First-principles data

* rhombohedral Au3NbSSe3 in R3m: PBE electron effective mass 0.21 m_0
* Ag2Ni3Sn2 in C2/m, (001) surface, 10.0 Å film: MACE-MPA-0 (machine-learned potential) surface formation energy 1.04 J/m²
* monoclinic ordered Ge0.3Si0.7 in Cm, P_Si (site 6 of 7), site fraction 1/21: AM05 (remark: doubtful: it includes the strain energy of another functional's geometry) substitution energy E_sub 0.30 eV
* tetragonal lithium lanthanum silicide Li5LaSi4 in P4/m: PBEsol ΔHf -0.17 eV per atom
* monoclinic ordered Mg0.25Cd0.25Zn0.5O in Cm, (010) slab, 6.7 Å slab: HSE06@PBE calculated band gap 3.02 eV
* tetragonal ordered NaBr0.75Cl0.25 in P4/mmm, Xe_i^{×}, +1% biaxial (001) strain, 32-atom supercell, elemental reference states: r²SCAN+D4 (remark: doubtful: it includes the strain energy of another functional's geometry) ΔEf 2.82 eV
* rhombohedral ordered ZnGa0.5Al1.5O4 in R-3m: PBE calculated band gap 3.63 eV
* InGa2AsP2 in P4mm: PET-OMAD-S (machine-learned potential) isotropic shear modulus μ (Hill approximation) 30.01 GPa, VRH-averaged elastic modulus E 78.34 GPa, second-order elastic constant C11 134.2 GPa, second-order elastic constant C12 62.71 GPa, second-order elastic constant C13 31.59 GPa, second-order elastic constant C33 99.08 GPa
* W3Ag in Cmmm, (010) surface, 6.6 Å film: PET-MAD-S 1.6 (machine-learned potential) surface formation energy 2.72 J/m²
* monoclinic GeSiW in C2/m, (001) slab, 6.0 Å slab: PBEsol surface formation energy 1.71 J/m²
* monoclinic ordered NaTa0.5Nb0.5O3 in C2, V_Na^{×} (site 2 of 2), 30-atom supercell: PBEsol total spin moment per cell 0.988 μB, largest on-site spin moment 0.073 μB
* PbSiGe2 in P3m1, neutral Si-on-Ge antisite (next to 1 Pb and 3 Si), 32-atom cell, from the pure elements: r2SCAN ΔEf 0.20 eV
* cubic Li2AuCd intermetallic in Fm-3m, In_Cd, site fraction 1/8: r2SCAN D(E) averaged from about 0.4 eV below to about 0.4 eV above EF 0.279 states/eV per atom
* tetragonal hafnium oxide in P42/nmc, (100) slab, 9.0 Å slab: LDA conduction band minimum below the vacuum level 2.25 eV [measured: HfO2 (phase not stated): electron affinity = 2.7 eV]
* rhombohedral AgAl intermetallic in R-3m, Ag_i^{×}, 32-atom supercell: PBEsol D(E) averaged from about 0.4 eV below to about 0.4 eV above EF 0.320 states/eV per atom
* MgSiO3, (001) film, about 7 Å thick, with S for the outermost O: PBE conduction band minimum below the vacuum level 4.25 eV